Relaxed structures from a DFT study of these cases:
- N on O's site with added F near the interface of amorphous HfO2 on amorphous In2O3
- N on O's site near the interface of amorphous HfO2 on amorphous In2O3

They can include metastable forms and reference structures, such as a clean host or a free molecule. Learned potentials proposed many of the starting structures, and made any amorphous part.

A periodic cell (FHf40In52NO157, charge +4), relaxed in r2SCAN:
251
Lattice="11 0 0 0 11 0 0 0 26.2338" pbc="T T T"
O 10.858 9.43 0.014
Hf 7.696 8.109 0.192
Hf 5.62 5.395 0.349
In 1.895 5.528 0.327
O 9.504 7.123 0.306
O 5.831 9.449 0.251
O 10.993 4.504 0.469
In 9.743 0.148 0.599
O 1.048 0.714 0.556
O 3.912 6.359 0.558
O 7.691 0.873 0.717
O 2.674 3.596 0.979
In 0.724 2.714 1.211
O 2.691 9.481 1.198
In 5.742 0.305 1.395
In 4.374 8.239 1.359
O 3.78 1.198 1.574
O 6.477 7.173 1.649
O 8.62 9.356 1.645
O 9.867 1.902 1.853
In 10.624 8.333 1.889
In 7.914 2.874 2.047
O 5.563 4.553 2.14
O 1.341 6.853 2.119
In 2.128 0.105 2.451
O 6.112 1.968 2.662
In 4.178 2.998 2.682
O 0.988 5.52 2.776
O 8.194 4.781 2.953
O 0.243 10.109 3.043
O 1.396 2.033 3.185
O 5.623 10.132 3.237
O 4.273 7.515 3.394
In 7.501 9.158 3.354
In 6.452 5.957 3.462
In 10.016 5.444 3.597
O 9.959 7.544 3.749
In 10.3 1.505 3.882
In 2.559 6.463 3.997
O 8.285 2.107 4.127
O 3.458 4.486 4.111
O 10.557 3.579 4.459
O 2.671 10.575 4.5
In 6.347 0.955 4.572
O 4.306 2.012 4.645
O 7.158 7.573 4.551
In 1.626 3.579 4.686
In 4.276 9.105 4.839
O 7.931 10.488 4.88
In 0.785 9.606 5.041
O 2.244 8.077 5.342
O 6.401 5.011 5.41
O 10.73 0.524 5.644
In 8.246 3.634 5.556
O 1.354 5.551 5.586
O 9.251 5.494 5.685
In 8.941 7.536 5.723
In 4.801 3.695 5.822
O 5.111 10.712 6.148
In 3.198 0.856 6.152
O 6.657 2.394 6.213
O 1.81 2.551 6.455
O 10.351 8.931 6.469
O 4.635 7.92 6.592
In 9.002 10.618 6.621
In 10.816 4.939 7.023
In 2.674 6.773 7.09
O 4.182 5.184 7.217
In 5.996 6.332 7.157
O 9.639 3.111 7.32
O 7.553 7.854 7.28
O 4.194 2.326 7.466
In 0.337 1.567 7.554
O 1.87 10.87 7.601
In 5.984 1.335 7.853
In 5.732 9.314 7.895
O 7.413 10.764 8.013
O 1.608 5.054 8.156
O 10.214 6.564 8.202
O 10.129 0.088 8.38
In 2.957 3.59 8.544
O 7.295 5.141 8.572
In 0.37 9.236 8.584
O 1.797 7.728 8.705
In 8.401 7.063 9.049
O 4.7 10.922 8.976
O 5.659 7.583 9.096
In 8.655 3.434 9.28
O 1.507 2.152 9.368
In 2.66 0.301 9.591
O 6.619 2.381 9.567
In 0.72 6.072 9.736
O 9.564 8.833 9.703
O 10.412 4.368 9.832
In 8.656 10.788 9.963
O 4.02 4.252 10.169
In 6.012 4.511 10.16
O 1.303 9.985 10.459
O 9.33 1.799 10.592
O 6.755 9.987 10.669
In 5.651 0.769 10.818
In 0.336 2.955 11.046
O 7.939 7.139 11.094
In 5.901 7.998 11.076
O 3.678 1.087 11.259
O 7.778 4.227 11.262
O 1.617 4.812 11.468
O 0.4 7.173 11.458
O 5.629 5.921 11.768
In 9.592 8.258 11.814
In 3.597 5.253 12.03
In 1.847 8.672 11.975
O 9.046 10.317 12.092
In 8.282 2.562 12.382
O 3.562 7.63 12.362
O 6.718 1.163 12.525
O 0.972 1.704 12.699
O 10.194 3.732 12.8
In 7.661 5.731 12.783
In 3.093 1.932 13.03
In 0.184 5.546 12.973
O 6.149 8.578 13.045
O 4.441 3.487 13.127
In 10.643 0.058 13.2
F 2.474 10.343 13.203
O 0.079 9.008 13.306
O 9.402 6.803 13.415
In 7.28 10.322 13.359
O 9.312 1.642 13.985
O 7.251 3.72 14.114
O 1.524 4.062 14.213
O 3.894 5.75 14.177
Hf 4.853 7.57 14.227
O 6.481 6.212 14.498
O 5.084 10.485 14.527
Hf 0.146 2.704 14.595
Hf 5.299 4.295 14.803
O 0.679 6.477 14.786
O 8.626 9.309 14.838
N 4.286 9.612 14.877
O 3.429 1.281 14.975
O 0.412 0.597 15.096
Hf 10.39 8.065 15.106
O 7.088 0.612 15.229
In 2.209 10.617 15.335
Hf 8.066 2.428 15.564
O 9.758 3.79 15.636
Hf 2.328 5.499 15.562
O 1.201 8.831 15.673
O 5.736 8.298 15.905
O 3.565 3.87 15.995
Hf 5.093 0.954 16.171
O 5.967 2.76 16.227
O 9.139 6.641 16.234
O 3.212 7.246 16.202
Hf 7.06 6.967 16.494
O 9.205 1.079 16.641
O 0.915 2.44 16.595
Hf 8.172 10.335 16.564
O 5.698 5.403 16.676
O 10.148 9.657 17.011
Hf 9.414 4.88 17.289
Hf 0.088 0.764 17.425
O 8.059 3.397 17.445
O 1.67 5.052 17.402
Hf 2.103 8.326 17.422
O 6.171 10.71 17.393
O 1.772 10.451 17.547
O 3.786 1.178 17.676
Hf 2.572 3.117 17.652
O 7.816 8.507 17.663
Hf 6.259 4.114 18.032
O 0.457 7.415 18.101
O 7.615 5.754 18.254
O 4.419 3.502 18.548
O 10.561 4.45 18.817
Hf 9.835 8.665 18.814
O 8.409 10.472 18.809
O 1.497 1.601 18.937
O 10.087 1.536 19.074
O 3.091 9.044 19.107
Hf 6.526 9.687 19.079
Hf 2.966 0.135 19.325
O 5.83 7.835 19.297
Hf 1.154 5.784 19.416
O 3.058 6.377 19.458
O 2.121 3.866 19.641
O 8.978 7.279 19.934
O 4.934 10.621 19.949
Hf 0.225 2.899 20.13
O 6.135 4.495 20.114
O 10.515 9.906 20.194
Hf 7.113 6.431 20.269
Hf 3.999 7.717 20.442
Hf 8.902 0.62 20.45
Hf 4.104 3.616 20.522
O 7.177 1.793 20.592
O 0.475 7.395 20.648
O 3.704 1.661 20.746
O 7.183 10.204 21.047
O 0.273 4.878 21.199
O 1.938 10.722 21.183
O 8.445 5.128 21.264
O 9.561 2.485 21.356
O 5.436 6.736 21.491
Hf 5.627 0.74 21.556
Hf 0.84 9.087 21.716
Hf 7.456 3.491 21.827
Hf 9.884 6.52 21.854
O 1.084 2.437 21.979
O 3.201 4.697 21.961
O 2.768 8.067 21.999
O 7.794 7.545 22.057
O 5.372 2.828 22.164
O 9.319 0.097 22.372
O 10.01 8.507 22.642
O 4.242 10.904 22.739
Hf 2.443 1.01 22.812
Hf 8.044 9.533 22.882
Hf 1.315 4.395 22.989
O 6.444 4.798 23.155
O 0.677 6.433 23.198
Hf 10.222 1.759 23.289
Hf 6.411 6.812 23.392
O 6.775 0.322 23.498
O 8.211 2.804 23.534
Hf 4.445 4.349 23.591
O 6.161 8.836 23.654
O 0.787 0.556 23.798
O 3 2.768 23.798
O 1.161 8.998 23.82
O 9.271 6.236 23.933
O 4.51 6.404 23.931
Hf 2.613 7.292 23.949
O 10.794 3.61 24.045
O 2.495 5.176 24.489
Hf 5.011 10.284 24.533
Hf 10.476 7.831 24.687
O 8.59 8.985 24.806
O 3.107 0.356 24.892
O 3.535 8.852 24.932
O 9.341 1.112 25.023
Hf 7.409 1.763 25.084
In 9.406 4.69 25.341
O 6.865 6.533 25.413
O 4.973 3.845 25.498
O 5.47 1.099 25.572
O 1.303 7.339 25.63
Hf 1.79 9.983 25.589
In 3.568 2.18 25.845
O 7.791 3.614 26.205

A periodic cell (FHf40In52NO157, charge +3, net moment 1 μB), relaxed in r2SCAN:
251
Lattice="11 0 0 0 11 0 0 0 26.2338" pbc="T T T"
Hf 7.694 8.11 0.241
Hf 5.721 5.374 0.314
O 9.518 7.171 0.282
O 5.767 9.408 0.334
O 10.923 4.542 0.395
In 1.809 5.596 0.473
O 3.963 6.29 0.458
O 0.984 0.843 0.571
In 9.754 0.224 0.669
O 7.664 0.901 0.751
O 2.664 3.624 0.984
O 2.674 9.709 1.101
In 4.07 8.204 1.182
In 5.68 0.29 1.438
In 0.68 2.877 1.398
O 3.747 1.251 1.613
O 6.639 6.985 1.568
O 8.623 9.388 1.67
In 10.777 8.3 1.839
O 9.831 1.966 1.968
O 1.611 7.215 1.956
In 7.855 2.854 2.055
O 5.615 4.521 2.11
In 2.072 0.165 2.462
O 6.074 1.95 2.694
In 4.197 3.046 2.688
O 0.948 4.726 2.85
O 0.214 10.129 3.06
O 8.174 4.668 3.172
O 4.318 7.453 3.238
O 1.28 1.927 3.305
In 6.33 6.039 3.419
In 7.527 9.303 3.385
O 5.619 10.221 3.393
In 10.109 5.355 3.547
In 2.383 6.396 3.674
O 10.075 7.466 3.685
In 10.228 1.471 4.026
O 3.491 4.529 4.111
O 8.201 2.007 4.16
O 7.159 7.637 4.463
O 2.703 10.577 4.547
In 1.588 3.594 4.577
In 6.326 1.006 4.681
O 4.316 2.058 4.687
In 4.229 9.026 4.681
O 10.408 3.474 4.87
In 0.787 9.562 5.005
O 2.276 8.023 5.143
O 7.896 10.46 5.069
In 8.104 3.77 5.317
O 6.295 5.145 5.369
O 1.279 5.602 5.458
O 9.191 5.561 5.628
In 8.953 7.577 5.568
O 10.694 0.434 5.767
In 4.741 3.774 5.845
In 3.189 0.947 6.146
O 6.632 2.569 6.286
O 1.79 2.587 6.384
O 5.176 10.991 6.406
O 4.682 8.107 6.533
O 10.421 8.837 6.488
In 10.785 4.768 6.763
In 8.99 10.467 6.795
In 2.553 6.732 6.856
In 5.965 6.491 7.053
O 4.117 5.322 7.161
O 7.638 8.113 7.183
In 0.327 1.619 7.554
O 4.127 2.434 7.574
O 9.775 3.098 7.639
O 1.95 10.972 7.676
In 5.7 9.517 7.85
In 5.972 1.504 7.974
O 1.435 5.101 8.084
O 9.772 5.892 8.329
O 7.469 10.923 8.305
O 10.183 0.044 8.505
O 7.123 5.388 8.522
O 1.797 7.772 8.466
In 2.927 3.802 8.577
In 0.589 9.428 8.554
In 8.268 7.252 8.987
O 5.843 7.874 9.084
O 1.52 2.276 9.316
In 9.093 4.09 9.383
O 4.84 10.986 9.355
In 0.513 6.383 9.483
In 2.768 0.512 9.618
O 10.098 8.274 9.584
O 6.306 2.534 9.733
In 8.722 0.377 10.029
O 3.972 4.784 10.049
In 6.011 4.561 10.076
O 1.512 10.063 10.446
O 9.576 2.208 10.53
O 10.697 4.771 10.596
In 0.541 2.905 11.103
O 7.895 7.467 11.072
In 5.644 7.838 11.082
In 5.399 1.206 11.156
O 7.893 4.391 11.17
O 3.421 1.519 11.339
O 0.846 7.032 11.452
O 7.356 0.967 11.668
In 9.84 8.21 11.678
O 5.781 5.891 11.758
O 9.294 10.259 11.751
In 1.995 8.68 11.864
O 1.966 4.244 12.018
In 3.721 5.362 12.088
O 3.772 7.643 12.203
In 8.42 2.736 12.368
O 6.272 9.309 12.419
In 7.756 5.937 12.639
O 0.909 1.598 12.783
In 0.275 5.441 12.803
O 4.623 3.562 13.026
O 10.211 3.668 13.037
N 5.142 9.771 13.145
O 5.169 0.055 13.172
In 2.885 2.441 13.203
O 0.227 8.961 13.2
In 10.716 10.944 13.202
O 9.569 6.801 13.253
In 7.717 10.636 13.306
F 2.753 9.624 13.604
O 9.186 1.346 13.882
O 7.102 3.036 14.019
O 3.99 5.908 14.195
O 1.542 3.799 14.48
O 6.987 5.561 14.505
Hf 4.198 8.071 14.537
O 0.823 6.39 14.645
O 8.846 9.331 14.649
Hf 0.021 2.597 14.667
Hf 5.448 4.168 14.764
O 3.457 1.257 14.852
O 6.016 7.952 14.975
Hf 10.484 7.968 15.093
O 6.969 0.3 15.176
O 0.333 0.529 15.182
In 2.18 10.714 15.383
Hf 2.419 5.404 15.53
Hf 7.929 2.177 15.668
O 9.56 3.568 15.67
O 1.243 8.807 15.66
O 3.627 3.807 15.963
O 3.974 9.725 15.983
Hf 4.973 0.636 16.169
O 5.915 2.595 16.241
O 9.19 6.509 16.175
Hf 7.083 6.779 16.217
O 3.314 7.188 16.226
Hf 8.185 10.072 16.518
O 5.675 5.352 16.613
O 9.166 0.849 16.659
O 0.833 2.422 16.691
O 9.987 9.114 16.945
Hf 9.319 4.761 17.294
O 7.245 8.461 17.331
O 1.772 5.018 17.385
Hf 2.277 8.442 17.378
Hf 0.05 0.808 17.518
O 7.983 3.236 17.524
O 6.327 10.915 17.518
O 3.667 1.104 17.63
Hf 2.591 3.072 17.641
O 1.56 10.415 17.697
Hf 6.206 4.034 17.988
O 0.724 7.406 18.077
O 7.601 5.668 18.182
O 4.401 3.396 18.558
O 10.577 4.465 18.757
O 8.537 10.166 18.81
Hf 10.132 8.583 18.949
O 1.456 1.598 19.015
O 9.998 1.587 19.077
Hf 6.541 9.672 19.055
O 3.117 9.041 19.168
Hf 1.225 5.765 19.347
Hf 2.936 0.132 19.391
O 5.806 7.859 19.391
O 3.142 6.287 19.532
O 2.121 3.847 19.621
O 8.941 7.303 19.808
O 4.947 10.668 19.922
O 6.122 4.471 20.062
Hf 0.198 2.925 20.151
Hf 7.101 6.407 20.194
O 10.615 9.996 20.259
Hf 8.898 0.557 20.445
Hf 4.101 3.636 20.527
O 0.402 7.472 20.536
Hf 4.013 7.678 20.501
O 7.197 1.781 20.607
O 3.677 1.668 20.775
O 7.192 10.226 21.021
O 0.276 4.907 21.15
O 8.436 5.136 21.23
O 1.972 10.717 21.243
O 9.552 2.472 21.375
Hf 5.622 0.751 21.539
O 5.44 6.633 21.474
Hf 7.454 3.49 21.826
Hf 9.871 6.532 21.834
Hf 0.87 9.091 21.76
O 1.073 2.447 21.979
O 3.18 4.695 21.954
O 7.784 7.557 22
O 2.749 8.06 22.023
O 5.371 2.841 22.138
O 9.295 0.107 22.378
O 9.994 8.52 22.616
O 4.251 10.921 22.749
Hf 2.462 1.058 22.82
Hf 8.021 9.537 22.886
Hf 1.31 4.428 22.985
O 0.685 6.477 23.102
O 6.443 4.796 23.162
Hf 10.203 1.77 23.308
Hf 6.409 6.819 23.353
O 6.771 0.328 23.522
O 8.19 2.815 23.55
Hf 4.427 4.385 23.6
O 6.114 8.85 23.604
O 0.794 0.583 23.835
O 2.983 2.812 23.795
O 1.138 9.032 23.833
O 9.279 6.246 23.883
O 4.495 6.435 23.894
O 10.756 3.638 23.985
Hf 2.581 7.291 23.993
O 2.465 5.202 24.494
Hf 4.993 10.29 24.547
Hf 10.439 7.863 24.684
O 8.547 8.98 24.785
O 3.116 0.428 24.859
O 9.316 1.136 25.05
O 3.486 8.877 24.986
Hf 7.376 1.763 25.101
In 9.364 4.689 25.285
O 6.887 6.568 25.343
O 4.998 3.815 25.464
Hf 1.704 10.151 25.534
O 5.454 1.069 25.612
O 1.222 7.294 25.577
In 3.536 2.231 25.871
O 7.733 3.667 26.219
O 10.831 9.498 26.23

A periodic cell (FHf40In52NO157, charge +4), relaxed in r2SCAN:
251
Lattice="11 0 0 0 11 0 0 0 26.2338" pbc="T T T"
Hf 5.323 5.466 0.113
O 10.905 4.514 0.312
O 9.499 7.211 0.301
Hf 7.729 8.216 0.267
O 5.796 9.496 0.256
O 1.041 0.841 0.539
In 9.765 0.225 0.629
O 3.724 6.515 0.563
O 7.669 0.899 0.719
In 1.636 5.68 0.71
O 2.669 3.685 0.962
O 2.7 9.672 1.14
In 5.706 0.379 1.402
In 0.683 2.877 1.368
In 4.294 8.359 1.366
O 3.752 1.287 1.578
O 8.668 9.492 1.678
O 9.859 1.947 1.906
O 5.539 4.741 1.938
O 6.652 7.569 1.929
In 10.643 8.439 1.926
In 7.911 2.858 1.961
O 1.3 7.221 2.187
In 2.092 0.188 2.453
O 6.067 2.106 2.613
In 4.192 3.141 2.614
O 0.859 4.681 2.775
O 8.227 4.686 3.071
O 0.188 10.222 3.128
O 1.267 1.944 3.297
In 6.503 5.997 3.314
O 5.64 10.245 3.288
O 4.228 7.603 3.354
In 7.451 9.092 3.38
In 10.124 5.455 3.572
O 9.683 7.542 3.643
In 2.412 6.522 3.766
In 10.223 1.404 3.967
O 8.206 1.978 4.048
O 3.429 4.572 4.056
In 1.535 3.633 4.542
O 2.67 10.641 4.524
In 6.353 0.972 4.585
O 4.301 2.061 4.59
O 6.96 7.526 4.767
In 4.245 9.171 4.801
O 10.355 3.472 4.878
O 7.956 10.393 4.956
In 0.811 9.672 5.082
In 8.132 3.708 5.249
O 6.295 4.971 5.171
O 2.27 8.113 5.261
O 1.168 5.668 5.386
O 9.134 5.593 5.636
In 8.954 7.636 5.649
In 4.715 3.746 5.747
O 10.647 0.476 5.79
In 3.197 0.992 6.105
O 6.661 2.485 6.216
O 5.116 10.846 6.165
O 1.794 2.67 6.389
O 10.499 8.849 6.524
In 5.983 6.55 6.598
O 4.639 8.123 6.644
In 10.73 4.809 6.764
In 8.938 10.445 6.795
In 2.549 6.799 6.904
O 4.106 5.341 7.027
O 7.799 8.493 7.236
In 0.322 1.615 7.531
O 4.162 2.461 7.476
O 1.94 10.997 7.631
O 9.808 3.123 7.687
In 5.705 9.596 7.836
In 5.998 1.593 7.984
O 1.407 5.184 8.04
O 7.025 5.709 8.22
O 7.472 0.084 8.287
In 2.885 3.814 8.41
O 9.695 5.906 8.422
O 10.164 0.057 8.528
O 1.815 7.814 8.553
In 0.59 9.472 8.565
In 8.199 7.4 8.99
O 4.847 0.119 9.125
O 6.029 8.131 9.23
O 1.561 2.283 9.259
In 9.197 4.062 9.456
In 0.484 6.431 9.491
In 2.861 0.53 9.582
O 6.409 2.82 9.607
O 10.098 8.298 9.63
In 6.015 4.865 9.76
In 8.671 0.446 10.021
O 3.979 4.632 9.993
O 1.577 10.115 10.459
O 9.639 2.201 10.605
O 10.821 4.741 10.62
In 0.669 2.867 11.072
O 7.914 4.45 11.113
O 7.875 7.549 11.178
In 5.647 7.892 11.155
O 3.418 1.621 11.293
In 5.392 2.085 11.277
O 0.89 7.046 11.464
O 5.777 5.886 11.628
O 7.241 1.12 11.66
In 9.854 8.251 11.708
In 2.054 8.698 11.841
O 9.205 10.301 11.77
In 3.758 5.331 12.013
O 2.024 4.224 12.089
O 3.796 7.602 12.262
N 5.01 10.331 12.298
In 8.473 2.793 12.382
O 6.035 9.498 12.495
In 7.781 5.949 12.603
O 0.911 1.593 12.78
In 0.304 5.438 12.776
O 5.144 0.331 12.949
O 4.728 3.45 12.907
O 10.216 3.703 13.105
In 2.878 2.407 13.244
O 0.304 9 13.182
In 10.707 10.952 13.178
O 9.611 6.816 13.259
In 7.702 10.72 13.302
F 3.028 9.533 13.629
O 9.192 1.347 13.892
O 7.118 3.007 14.045
O 3.989 5.767 14.178
O 6.959 5.547 14.429
O 1.559 3.694 14.502
Hf 4.111 7.898 14.613
O 8.857 9.316 14.614
Hf 10.997 2.558 14.691
O 0.845 6.326 14.655
O 3.568 1.1 14.765
Hf 5.465 4.113 14.763
O 5.962 7.923 14.87
Hf 10.507 7.927 15.081
O 6.946 0.262 15.17
O 0.377 0.475 15.163
In 2.211 10.626 15.371
Hf 2.405 5.285 15.542
O 1.323 8.713 15.635
Hf 7.932 2.143 15.71
O 9.551 3.533 15.714
O 3.641 3.693 15.924
O 9.172 6.477 16.144
O 3.973 9.628 16.071
Hf 4.985 0.58 16.241
Hf 7.081 6.751 16.159
O 5.923 2.548 16.259
O 3.341 7.044 16.281
O 5.699 5.295 16.55
Hf 8.205 10.017 16.501
O 9.185 0.797 16.632
O 0.832 2.36 16.693
O 10.004 9.042 16.916
Hf 9.303 4.746 17.321
O 7.171 8.429 17.262
O 1.787 4.936 17.392
Hf 2.328 8.379 17.418
Hf 0.067 0.736 17.515
O 6.378 10.902 17.532
O 3.639 1.053 17.628
O 7.981 3.2 17.564
Hf 2.582 2.988 17.667
O 1.565 10.324 17.712
Hf 6.208 4.017 17.991
O 0.755 7.35 18.093
O 7.576 5.659 18.157
O 4.405 3.36 18.533
O 10.58 4.433 18.758
O 8.55 10.078 18.773
O 1.459 1.529 19.007
O 10.007 1.524 19.047
Hf 10.155 8.525 18.954
Hf 6.538 9.603 19.045
O 3.12 8.951 19.229
Hf 2.929 0.049 19.422
Hf 1.242 5.711 19.37
O 5.796 7.796 19.439
O 2.121 3.776 19.615
O 3.168 6.211 19.565
O 8.938 7.256 19.785
O 4.955 10.625 19.879
Hf 0.195 2.87 20.143
O 6.108 4.457 20.057
Hf 7.092 6.377 20.243
O 10.619 9.937 20.261
Hf 8.894 0.499 20.407
Hf 4.098 3.576 20.504
O 7.193 1.725 20.564
O 0.406 7.416 20.57
Hf 4.023 7.58 20.592
O 3.669 1.607 20.758
O 7.194 10.16 20.98
O 0.305 4.868 21.145
O 8.446 5.085 21.226
O 1.981 10.633 21.243
O 9.546 2.421 21.328
Hf 5.626 0.694 21.517
O 5.465 6.598 21.612
Hf 7.471 3.423 21.79
Hf 0.873 9.028 21.802
O 3.195 4.66 21.915
Hf 9.855 6.495 21.853
O 1.068 2.387 21.957
O 7.802 7.517 21.981
O 5.376 2.798 22.102
O 2.726 7.912 22.103
O 9.284 0.059 22.332
O 9.994 8.484 22.637
O 4.246 10.853 22.706
Hf 2.467 1.004 22.812
Hf 8.009 9.502 22.869
Hf 1.302 4.385 22.991
O 6.493 4.718 23.188
O 0.498 6.369 23.226
Hf 10.207 1.697 23.268
O 6.756 0.251 23.445
O 8.199 2.715 23.479
Hf 4.439 4.336 23.532
Hf 6.607 6.714 23.486
O 6.151 8.747 23.635
O 0.793 0.495 23.781
O 2.963 2.777 23.764
O 10.728 3.58 23.936
O 9.013 6.254 23.899
O 1.153 8.938 23.869
Hf 2.63 7.247 24.119
O 4.663 6.306 24.176
O 2.513 5.185 24.405
Hf 5.019 10.252 24.519
Hf 10.431 7.832 24.719
O 3.12 0.388 24.83
O 8.558 8.999 24.786
O 9.321 1.049 24.991
O 3.521 8.865 24.974
Hf 7.388 1.726 25.069
In 9.347 4.633 25.216
O 4.928 3.766 25.425
O 5.456 1.073 25.536
O 6.83 6.584 25.607
O 1.219 7.255 25.624
Hf 1.748 10.091 25.566
In 3.474 2.199 25.85
O 7.816 3.526 26.117
O 10.858 9.491 26.219

A periodic cell (FHf40In52NO157, charge +3, net moment 1 μB), relaxed in r2SCAN:
251
Lattice="11 0 0 0 11 0 0 0 26.2338" pbc="T T T"
O 10.889 9.507 0.032
O 9.533 7.194 0.332
Hf 7.731 8.143 0.268
O 5.806 9.45 0.286
O 10.988 4.567 0.422
Hf 5.658 5.45 0.361
O 3.945 6.412 0.463
In 9.803 0.234 0.639
O 1.052 0.847 0.553
In 1.818 5.686 0.618
O 7.709 0.886 0.726
O 2.73 3.693 0.983
O 2.779 9.708 1.103
In 5.711 0.334 1.403
In 0.766 2.9 1.396
In 4.233 8.261 1.366
O 3.772 1.285 1.579
O 6.57 7.108 1.626
O 8.656 9.396 1.678
O 9.903 1.989 1.868
In 10.759 8.351 1.923
In 7.927 2.861 2.055
O 5.573 4.589 2.13
O 1.588 7.301 2.066
In 2.125 0.172 2.45
O 6.092 2.017 2.624
In 4.172 3.07 2.701
O 1.036 4.807 2.876
O 8.231 4.686 3.122
O 0.212 10.203 3.087
O 5.63 10.172 3.24
O 1.38 1.978 3.28
O 4.288 7.489 3.355
In 7.5 9.197 3.352
In 6.468 5.958 3.452
In 10.155 5.347 3.582
O 10.024 7.46 3.718
In 2.371 6.455 3.797
In 10.3 1.416 3.89
O 8.264 1.95 4.054
O 3.492 4.532 4.179
In 6.341 0.958 4.529
O 7.15 7.588 4.509
O 2.707 10.559 4.463
O 4.331 2.014 4.616
O 10.428 3.431 4.71
In 1.564 3.632 4.652
In 4.256 9.056 4.794
O 7.885 10.427 4.957
In 0.832 9.618 5.068
O 2.259 8.055 5.281
In 8.296 3.609 5.399
O 6.391 5.031 5.379
O 1.266 5.606 5.572
In 8.967 7.529 5.626
O 10.708 0.466 5.679
O 9.231 5.504 5.67
In 4.792 3.731 5.791
In 3.203 0.884 6.077
O 6.694 2.434 6.138
O 5.132 10.724 6.125
O 1.824 2.587 6.447
O 10.378 8.883 6.469
O 4.627 7.934 6.588
In 8.986 10.547 6.655
In 10.742 4.95 7.006
In 6.032 6.379 7.016
In 2.615 6.734 6.998
O 7.588 7.925 7.169
O 4.194 5.214 7.26
O 4.227 2.326 7.397
O 9.651 3.089 7.38
In 0.306 1.552 7.494
O 1.887 10.871 7.49
In 6.016 1.33 7.732
In 5.742 9.347 7.792
O 1.546 5.027 8.135
O 7.415 10.761 8.089
O 10.082 6.521 8.306
O 10.115 0.049 8.39
In 2.884 3.535 8.408
O 7.313 5.199 8.465
In 0.276 9.17 8.535
O 1.713 7.681 8.632
O 4.715 10.948 8.926
In 8.227 7.157 9.059
O 5.918 7.708 9.087
O 1.472 2.106 9.308
In 8.68 3.446 9.252
O 6.676 2.417 9.425
In 2.653 0.277 9.474
In 0.652 6.043 9.714
O 9.464 8.836 9.782
In 5.997 4.517 9.912
O 10.387 4.325 9.962
In 8.636 10.803 10.01
O 4.081 3.846 10.078
O 1.208 10.038 10.292
O 9.287 1.774 10.609
In 5.593 0.976 10.679
O 6.629 10.129 10.879
In 0.359 2.831 11.031
In 5.734 8.108 11.098
O 3.625 1.073 11.186
O 7.687 4.269 11.229
O 7.739 7.239 11.224
O 1.603 4.754 11.389
O 5.508 5.905 11.427
O 3.446 7.883 11.415
O 0.29 7.131 11.463
In 3.628 4.944 11.799
In 9.451 8.207 11.874
In 1.566 8.841 11.893
O 8.843 10.255 12.23
In 8.297 2.644 12.34
O 6.549 1.444 12.475
N 3.445 7.039 12.486
O 1.036 1.747 12.741
O 10.204 3.682 12.811
In 7.333 5.737 12.752
In 0.155 5.49 12.882
In 3.11 1.883 12.975
F 2.524 10.322 13.051
In 6.923 10.502 13.121
O 4.31 3.596 13.234
O 5.615 8.864 13.158
O 10.976 8.915 13.301
O 9.222 6.724 13.493
O 2.791 7.549 13.517
In 10.106 10.76 13.793
O 9.228 1.653 13.963
O 7.268 3.81 14.153
O 1.581 4.061 14.183
O 5.502 6.059 14.176
Hf 0.193 2.668 14.509
O 3.692 1.055 14.774
O 0.552 6.269 14.813
Hf 4.815 7.933 14.776
Hf 5.34 4.172 14.901
O 8.968 9.39 15.039
O 0.454 0.589 15.117
Hf 10.311 7.808 15.091
In 2.212 10.535 15.113
O 6.98 0.392 15.172
Hf 8.033 2.366 15.548
O 9.753 3.709 15.612
Hf 2.227 5.43 15.606
O 1.075 8.762 15.655
O 6.434 8.18 15.815
O 3.966 9.597 15.835
O 3.603 3.958 15.962
O 3.379 7.04 16.126
Hf 5.057 0.604 16.206
O 5.985 2.571 16.246
O 9.243 1.048 16.512
O 1.05 2.469 16.516
O 9.152 6.61 16.474
O 6.064 5.303 16.658
Hf 8.232 10.325 16.711
Hf 7.191 7.03 17.179
Hf 2.323 8.467 17.22
Hf 9.465 4.726 17.312
Hf 0.157 0.777 17.433
O 1.696 5.033 17.408
O 10.239 9.911 17.435
O 6.13 10.397 17.419
O 8.125 3.22 17.466
O 1.844 10.514 17.488
O 3.875 1.2 17.7
Hf 2.643 3.062 17.686
O 8.201 8.613 17.984
Hf 6.375 3.983 18.09
O 0.755 7.455 18.062
O 4.474 3.561 18.525
O 7.815 5.49 18.501
O 10.664 4.444 18.807
O 8.101 10.943 18.777
O 1.575 1.613 18.927
O 6.11 7.62 18.955
Hf 10.175 8.537 18.966
O 3.126 9.043 19.01
O 10.162 1.577 19.068
Hf 6.625 9.644 19.199
Hf 3.017 0.119 19.322
Hf 1.291 5.827 19.411
O 2.199 3.868 19.612
O 3.173 6.383 19.595
O 9.048 7.246 20.018
Hf 0.286 2.933 20.146
O 4.928 10.348 20.109
O 6.147 4.475 20.183
O 10.427 9.964 20.302
Hf 8.947 0.672 20.444
Hf 7.203 6.375 20.415
Hf 4.18 3.615 20.53
Hf 3.979 7.887 20.495
O 0.493 7.542 20.556
O 3.859 1.621 20.658
O 7.184 1.826 20.672
O 7.269 10.2 21.097
O 0.367 4.938 21.159
O 1.965 10.757 21.152
O 8.545 5.088 21.339
O 9.62 2.5 21.371
O 5.532 7.067 21.399
Hf 5.69 0.71 21.628
Hf 0.852 9.166 21.794
Hf 7.463 3.501 21.886
O 3.256 4.695 21.926
Hf 9.955 6.525 21.9
O 1.174 2.472 21.951
O 2.752 8.144 22
O 7.87 7.513 22.147
O 5.378 2.821 22.246
O 9.33 0.149 22.42
O 10.037 8.534 22.679
Hf 2.494 1.07 22.828
O 4.245 10.934 22.765
Hf 8.118 9.569 22.926
Hf 1.388 4.433 23.003
O 6.41 4.947 22.996
O 0.78 6.489 23.095
Hf 10.247 1.786 23.316
Hf 6.381 6.935 23.439
O 6.791 0.402 23.5
O 8.235 2.905 23.601
Hf 4.452 4.412 23.596
O 6.177 8.944 23.631
O 0.823 0.571 23.771
O 2.998 2.834 23.799
O 4.486 6.49 23.822
O 1.165 9.041 23.858
O 10.836 3.642 23.991
O 9.398 6.25 23.969
Hf 2.583 7.31 24.01
O 2.535 5.218 24.488
Hf 5.002 10.319 24.587
Hf 10.474 7.886 24.755
O 8.59 9.022 24.84
O 3.127 0.47 24.874
O 3.517 8.926 24.928
O 9.357 1.156 25.032
Hf 7.414 1.803 25.128
In 9.433 4.663 25.313
O 6.886 6.588 25.381
O 5.056 3.891 25.458
O 5.479 1.132 25.595
O 1.263 7.305 25.612
Hf 1.78 10.136 25.579
In 3.572 2.279 25.872
O 7.805 3.646 26.23
